DFT results

We ran PBEsol on HSE06 geometries on a Si dangling bond (backed by three Si, a centre of the Pb family) (charge -1; 0.6 Å into the Si from the interface; nearest its centre are Si at 0.0 Å, Si at 2.4 Å and Si at 2.4 Å) in a stack of SiO2 on (111) silicon (model 2) (remark: atoms' shifts narrowly missed their lab check; one small model of the interface) and found that its Si 2p ΔBE due to the defect (initial state, single atom, r = 0.0 Å from the defect centre) is -1.02 eV, its change in Si 2p binding energy on introducing the defect (initial-state model, 2-atom average for the lower-valued of 2 kinds of site 2.4 Å from the defect centre) is -0.51 eV, its defect-induced Si 2p XPS binding energy shift in the initial-state approximation for the one atom of the higher-valued of 2 types located 2.4 Å from the center of the defect is -0.47 eV, its O 1s ΔBE due to the defect (initial state, single atom, r = 3.4 Å from the defect centre) is -0.39 eV, its O 1s ΔBE due to the defect (initial state, single atom, r = 3.7 Å from the defect centre) is -0.34 eV and its average initial-state Si 2p BE shift due to the defect for 5 atoms 3.8 Å from its center is -0.37 eV.

We ran r2SCAN on a P–vacancy defect pair (P_Si–V_O) in zircon-type O4SiZr (net charge -3 e) (remark: such values missed their lab check) and found that its O 1s initial-state CLS (binding-energy scale, perfect-crystal reference) of one atom at a distance of 1.5 Å from the defect centre is -0.60 eV, its oxygen 1s initial-state core-level shift (CLS) in binding energy with respect to the pristine crystal, for the one atom with the lower value among 2 inequivalent types 2.1 Å from the center of the defect is -2.21 eV, its O 1s BE shift vs. defect-free bulk in the initial-state approximation (single atom 2.1 Å from the defect centre, higher-valued of 2 environments at this distance) is -2.04 eV, its O 1s ΔBE (initial state, defective minus perfect crystal, 2-atom average at 3.2 Å from the defect center) is -0.81 eV, its O 1s initial-state CLS (binding-energy scale, perfect-crystal reference) of one atom at a distance of 3.3 Å from the defect centre is -0.68 eV and its Si 2p initial-state CLS (binding-energy scale, perfect-crystal reference) of one atom at a distance of 3.4 Å from the defect centre is -0.78 eV.

When Sc at the symmetric Σ17 [001] tilt grain boundary with (530) boundary plane in bcc Mo (one solute per 0.87 nm² of GB, occupying the most loosely packed Mo site) is calculated with r2SCAN (remark: this method missed its lab check), the energy change on moving the solute from a substitutional site in bulk Mo to the segregation site is -0.48 eV.

When a Li–S defect pair (Li_Ga–S_N) in alpha-GaN (charge 0, spin 1/2, about Cs symmetry, nucleus: Ga with 4 N at 1.93 to 1.94 Å, 1.94 Å from the atom with the most spin, mean of 2 alike) is calculated with HSE06, the ⁶⁹Ga quadrupole coupling constant is 11.5 MHz, the quadrupolar asymmetry parameter η_Q is 0.70, the local spin population from Voronoi analysis is -0.007 electrons, the N_s↑ − N_s↓ in the atom's PAW sphere is -0.006 electrons, the l = 1 component of the spin population in the atom's PAW sphere is -0.011 electrons and the N_d↑ − N_d↓ in the atom's PAW sphere is 0.009 electrons.

When WF6/TiO2-terminated tetragonal SrTiO3(001) (clean) (coverage 0.83 per nm², reacted: split into WOF5 (with O from the surface, on Ti) and F (on Sr and Ti), 1 W-F bond opened) is calculated with r2SCAN+rVV10 (remark: not checked against measurements; the real surface's reconstruction is left out; other products may be lower), the reactive chemisorption energy, gas-phase reference (negative = exothermic) is -3.05 eV.

When an isolated Pb adatom on the clean, Ti-terminated TiN(111) surface is calculated with rev-vdW-DF2 (remark: the same calculation in r2SCAN+rVV10 missed its lab check on metal adatoms), the adatom adsorption energy E_ads (gas-phase atom as zero, negative if bound) is -4.182 eV.

We ran ωB97M(2) with measured sublimation enthalpies on the reaction CoCp2(g) → Co(s) + 5/3 C6H6(g) (remark: the same calculation in ωB97M-V missed its lab check) and found that its reaction enthalpy at 298 K is -0.42 eV.

We ran RPBE//r2SCAN+rVV10 on the reaction O-H* + O-Ta(NMe2)4* → (O)2Ta(NMe2)3* + HNMe2 (later ligand exchange; following O-H* + Ta(NMe2)5 → O-Ta(NMe2)4* + HNMe2; the grafted Ta is bonded to one O of the surface) on Si(100)-(2×1), with one OH and one H on each dimer, and every OH on the same side of the row (1.18 nm² cell) (remark: r2SCAN+rVV10 missed its lab check on barriers; may be largely strain) and found that its energy barrier is 0.33 eV, its reverse activation energy relative to the adsorbed products is 0.57 eV and its largest energy rise from any state to any later state along the reaction coordinate, including product desorption is 0.33 eV.

When an O atom (bonded to 4 Zn; 3.94 Å from the defect) at an O vacancy (charge +2; the missing O was bonded to 4 Zn; nearest metals Zn at 1.7 Å, Zn at 2.4 Å, Zn at 2.7 Å, Zn at 2.9 Å and In at 3.1 Å) in amorphous In-Zn mixed oxide with a molar In-to-Zn ratio of 1:5 is calculated with HSE06 on r2SCAN geometries (remark: such values missed their lab check; a learned potential made the glass; includes a lasting rearrangement of the glass), the nuclear quadrupole coupling constant C_Q of ¹⁷O is -3.85 MHz.

When an O atom (bonded to 1 Ga and 3 Zn; 2.73 Å from the defect) at interstitial H (charge +1; as a hydroxyl; nearest metals Zn at 2.4 Å, Ga at 2.4 Å, In at 2.4 Å, Zn at 2.6 Å and In at 2.7 Å) in a-InGaZnO (In:Ga:Zn = 2:1:3) is calculated with r2SCAN (remark: not checked against measurements; a learned potential made the glass; includes a lasting rearrangement of the glass; without the cell's charged background, about 0.2 eV higher per unit of positive charge; with the core hole its sign may differ), the O 1s XPS binding energy shift (initial-state approximation) referenced to the mean of all O sites in the defect-free film is 0.12 eV and the change in the atom's initial-state O 1s binding energy on introducing the defect is 0.11 eV.

We ran r2SCAN on HSE06 geometries on a C–F defect pair (C_O–F_O) in HfO4Zr (Pc, #7) (polar orthorhombic phase, Hf and Zr in alternate (001) planes, charge -2, spin 1/2, on the O site with 1 Hf and 2 Zr at a mean 2.11 Å and the O site with 2 Hf and 2 Zr at a mean 2.19 Å, about C1 symmetry, nucleus: Hf with 7 O at 2.03 to 2.26 Å, 3.38 Å from the atom with the most spin) (remark: hardly checked against measurements for such a metal; the isotropic part lacks core polarization) and found that its ¹⁷⁷Hf isotropic hyperfine parameter a_iso is 26.7 MHz and its dipolar ¹⁷⁷Hf hyperfine coupling constant T (A∥ = a_iso + 2T) is -0.83 MHz.

When 16-formula-unit rock-salt MgO supercell with 2 Al_Mg and 2 N_O (lowest arrangement found, stress-free, space group Fmmm) is calculated with r2SCAN+rVV10 (remark: not checked against measurements), the ECN of Al is 5.8, the maximum deviation of aluminum from its ideal crystallographic position is 0.11 Å, the maximum deviation of nitrogen from its ideal crystallographic position is 0.10 Å and the maximum deviation of oxygen from its ideal crystallographic position is 0.09 Å.

We ran RPBE + harmonic transition-state theory on rescaled r2SCAN geometries and vibrations on migration of the Cl interstitial in tetragonal Al3Nb (I4/mmm, #139) ((001) in-plane, fastest direction overall, Cl2 gas at 1 bar, extrapolated from infinite dilution assuming no compound forms) (remark: not checked against measurements) and found that its common logarithm of the permeability coefficient in atoms per metre per second at 100 °C is -61.6, its common logarithm of the permeability coefficient in atoms per metre per second at 400 °C is -26.2 and its common logarithm of the permeability coefficient in atoms per metre per second at 800 °C is -9.7.

We ran r2SCAN+rVV10 with HSE06 band edges on interstitial Mn in wurtzite CdSe (P63mc) (in the growth that favours it most, with chemical potentials relative to the elements of -0.54 eV for Mn) (remark: a lower state may be missing; not checked against measurements) and found that its defect formation energy of the +2 charge state for E_F at the valence band edge is -1.06 eV, its defect formation energy of the +1 charge state for E_F at the valence band edge is 0.43 eV and its formation energy ΔE_f with the Fermi level at the center of the bandgap is 0.53 eV.

We ran HSE06 on r2SCAN geometries on an O atom (bonded to 4 In; 3.44 Å from the defect) at interstitial H (charge -1; as a hydroxyl; nearest metals In at 2.5 Å, In at 2.6 Å, In at 2.8 Å, In at 2.9 Å and In at 3.3 Å) in amorphous In2O3 (remark: such values missed their lab check; a learned potential made the glass; it may ionize in a larger cell; metals trap two of the electrons, and in HSE06 such forms are almost never as stable as charge +1) and found that its nuclear quadrupole coupling constant C_Q of ¹⁷O is 1.41 MHz.

We ran RPBE//r2SCAN+rVV10 on Nb(110) slab, initially bare, with N surface coverage of 9.8 atoms per square nanometre (0.92 nm^2 surface supercell) (remark: a rebuilt layer, which a real surface needn't reach; r2SCAN+rVV10 missed its lab check on level shifts) and found that its E_vac − E_F is 3.60 eV and its work function change upon surface modification is -0.79 eV.

When P substituting for Ta in amorphous Ta75Si25 (sample mean, one value per site) is calculated with r2SCAN (remark: not checked against measurements; a learned potential made the glass; only 2 sites gave a value; sites were chosen for an easy hop of the host's atom), the E_bind to an adjacent Ta vacancy (> 0 for attraction) is -0.09 eV, the jump barrier into an adjacent tantalum vacancy is 0.92 eV and the ΔQ relative to Ta self-diffusion (ΔE_m − E_b, vacancy mechanism, E_b > 0 for attraction) is 0.55 eV.

When the Pd interstitial (Pd_i) in c-BN is calculated with r2SCAN with HSE06 band edges (remark: a lower state may be missing; an unsure finite-size correction), the 0–0 transition energy for electron capture starting from charge state +2 is 3.00 eV, the reorganization energy for electron capture by the q = +2 defect is 0.75 eV, the ⟨ħω⟩ (e⁻ capture, initial q = +2) is 92 meV, the classical barrier for electron capture by multiphonon emission at a center of charge +2 is 1.69 eV and the photoluminescence linewidth at room temperature for recombination of a conduction-band electron with the defect in charge state +2 is 0.64 eV.

We ran rev-vdW-DF2 on SiH3N(CH3)2 adsorbed on Si-terminated tetragonal MoSi2(112) precovered with 8.1 CO per nm² (1.24 nm² cell) (remark: the surface itself rearranges; the layer rearranges into a lower form than its reference; the layer has a lower arrangement that the search missed; may include a further rebuilding of the surface) and found that its adsorbate net charge from Bader charge analysis is 0.14 e, its adsorption-induced work function change is -0.28 eV and its top harmonic vibrational frequency of the adsorbed species is 3021 1/cm.

We ran HSE06 ΔSCF on r2SCAN+rVV10 geometries on a surface O atom (bonded to 3 Cu, and to Si of the adsorbate; 0.2 Å above the adsorbate-free surface's top heavy atom) beside reacted Si2Cl6 (split into Cl4Si2 (on Cu and O) and 2 × Cl (on Cu)) on clean Cu2O(111) slab (0.81 nm⁻² coverage) (remark: its lab check passed, but had no case like this; another termination may be more stable; the surface is metastable, as it has a lower form; other products may be lower) and found that its binding energy E_b of the oxygen 1s level with respect to the vacuum level of the surface without adsorbates (calibrated to one measured line) is 536.61 eV and its ΔBE(O 1s) vs. the substrate peak is 0.93 eV.

We ran transition-state theory on RPBE with PBEsol's prefactor on a single nickel adatom at the B-type step edge, with its triangular microfacet, on palladium (111) (remark: the same calculation in r2SCAN+rVV10 missed its lab check on barriers; the slab's magnetism may be an artefact) and found that its per-path rate constant for adatom hopping on the terrace at 25 °C is 1e+10 s⁻¹, its per-path rate constant for adatom hopping on the terrace at 100 °C is 3.1e+10 s⁻¹ and its per-path rate constant for adatom hopping on the terrace at 250 °C is 1.1e+11 s⁻¹.

We ran HSE06 on r2SCAN geometries on an O atom (bonded to 3 In and 1 Zn; 3.46 Å from the defect) at interstitial H (charge -1; as a hydroxyl; nearest metals In at 2.6 Å, In at 2.8 Å, In at 2.8 Å, In at 2.8 Å and In at 2.8 Å) in amorphous In-Zn mixed oxide with a molar In-to-Zn ratio of 5:1 (remark: such values missed their lab check; a learned potential made the glass; it may ionize in a larger cell; metals trap two of the electrons, and in HSE06 such forms are almost never as stable as charge +1; includes a lasting rearrangement of the glass) and found that its nuclear quadrupole coupling constant C_Q of ¹⁷O is 3.61 MHz.

We ran PBEsol ΔSCF on r2SCAN+rVV10 geometries on a surface As atom (bonded to 3 In, and to Hf of the adsorbate; 0.4 Å below the adsorbate-free surface's top heavy atom) beside the adsorbed product of the step HfCl4 → HfCl3* + Cl* on clean InAs(110) slab (0.64 nm⁻² coverage) (remark: its lab check passed, but had no case like this; the product may have lower forms) and found that its ΔBE(As 3d5/2) vs. the substrate peak is 0.21 eV.

When a trivalent germanium center back-bonded to three silicon atoms near the SiO2/Si0.75Ge0.25(001) interface (relaxed Si0.75Ge0.25) (0.5 Å into the Si0.75Ge0.25 from interface 2, total charge +1, reaction: Ge-H + H in a bond of the channel → bare Ge + H2) is calculated with HISS + transition-state theory with a kT/h prefactor (remark: one path at one site in one model; may include a change elsewhere in the stack; the reactants have a lower arrangement; the same calculation in HSE06 missed its lab check), the log10(k_f/s⁻¹) with zero-point energy correction at 125 °C is -6.8 and the log10(k_f/s⁻¹) with zero-point energy correction at 400 °C is 1.5.

When a rutile TiO2 supercell (12 formula units) containing 1 oxygen vacancy and 2 Y substituting for Ti (most stable configuration found, cell and ions fully relaxed, P1 symmetry, ideal rutile axes (a ≤ b)) is calculated with r2SCAN+rVV10 (remark: this method missed its lab check; the rutile cell can't hold a distortion that may lower it; functionals disagree on whether it's polar; the soft mode is very sensitive to the pseudopotentials; the cell is polar, so this may be a frozen ferroelectric's response; undoped rutile TiO2 comes out much too soft), the soft-mode share of the c-axis lattice permittivity is 0.14.

We ran PBEsol on rescaled r2SCAN geometries on C migration by the interstitial mechanism in PtAl2 (Fm-3m) (at rest C takes a site of Pt and pushes that atom out) (remark: not checked against measurements; the lowest interstitial has a host atom off its site, which may take a high barrier to reach; in the undisturbed crystal it would dissolve less, bind to vacancies more strongly and perhaps move faster) and found that its migration barrier for 3D diffusion without ZPE correction is 1.55 eV and its ZPE-corrected 3D migration barrier (ZPE from r2SCAN) is 1.55 eV.

We ran r2SCAN on a Zn atom (bonded to 3 O; to 4 O without the defect; 2.19 Å from the defect) at an O vacancy (charge +2; the missing O was bonded to 1 Ga and 3 Zn; nearest metals Ga at 2.1 Å, Zn at 2.2 Å, Zn at 2.3 Å, Zn at 2.4 Å and Zn at 3.7 Å) in amorphous Ga-Zn mixed oxide with a molar Ga-to-Zn ratio of 1:1 (remark: such values missed their lab check; a learned potential made the glass) and found that its QCC C_Q for Zn-67 is 56.2 MHz and its η_Q is 0.29.

We ran r2SCAN molecular dynamics on the recoil ejection of S from the surface of reconstructed bare monoclinic HfO2(001) with O then replaced by S at 11.4 per nm² (S sitting 1.84 Å below the top atom, 6-fold coordinated to substrate Hf, one run after a 10.09 eV kick straight out along the normal, lateral cell area 1.06 nm², 0 K) and found that its E_⊥(S) at t = 6.99 fs is 9.47 eV, its E_⊥(S) at t = 14.35 fs is 8.15 eV, its E_⊥(S) at t = 21.02 fs is 6.61 eV, its E_⊥(S) at t = 30.2 fs is 4.61 eV, its E_⊥(S) at t = 41.37 fs is 2.87 eV and its E_⊥(S) at t = 52.92 fs is 1.78 eV.

When an O atom (neighbours Ga at 1.83 Å (which has 4 O), Ga at 1.91 Å (5 O), Zn at 2.03 Å (5 O)) in amorphous Ga-Zn mixed oxide with a molar Ga-to-Zn ratio of 5:1 (quenched structure 6, no defects, broadening of 1 eV, energy axis shifted so the ZnO peak matches experiment) is calculated with LAK with a full core hole on r2SCAN geometries (remark: not checked against measurements; a learned potential made the glass), the maximum cross-section σ_max of the 1st of 3 O K-edge absorption peaks is 1.17 Mb, the peak absorption cross section at the oxygen K edge (2nd peak out of 3) is 0.69 Mb and the absolute height of the 3rd of 3 oxygen K-edge absorption peaks is 0.49 Mb.

We ran r2SCAN+rVV10 on a Ta atom (in H7N3Ta; bonded to 3 N, and to 2 N of the surface) of the adsorbed product of the step N-H* + N-Ta(NH2)4* → (N)2Ta(NH2)3* + NH3 (earlier: TaCl5 binds at N-H and loses Cl as HCl, then NH3 replaces the grafted group's Cl with NH2, releasing HCl (four times)) on (10-10) surface of AlN with one NH2 group bound to each outermost aluminum atom and one hydrogen atom to each outermost nitrogen atom (1.08 nm⁻² coverage) (remark: one NH2 had gained or lost an atom beforehand, which the equation doesn't show; the product may have lower forms) and found that its smallest bond length d(Ta–N) is 2.02 Å, its longest Ta-N bond distance is 2.59 Å, its closest Ta–N contact distance to the surface is 1.80 Å, its longest adsorbate–surface Ta–N bond is 1.98 Å and its vertical distance above the highest heavy atom of the adsorbate-free surface is 1.2 Å.

When a Si monovacancy near the interface between Si2N2O and Si(001) (3.5 angstroms inside the silicon from interface 1) is calculated with r2SCAN (remark: one site in one model; shallow levels aren't counted; a nearby site is lower; a lower state of another sort isn't counted; a broken-symmetry spin state), the stable charge state at the Si VBM is 0.00 e and the charge state of lowest formation energy at the Si conduction band minimum is -1 e.

We ran harmonic transition-state theory on optB88-vdW//rev-vdW-DF2 on the reaction Hf(NH2)(HF)F3* → Hf(NH2)F3* + HF* on Hf/N-terminated HfN(100) (remark: the same calculation in rev-vdW-DF2 missed its lab check on barriers; freeing the products takes more than this barrier; a reactant or product has no intact minimum) and found that its log10 k_fwd (s⁻¹) at 200 °C is 9.9, its log10 k_fwd (s⁻¹) at 300 °C is 10.4 and its log10 k_fwd (s⁻¹) at 400 °C is 10.8.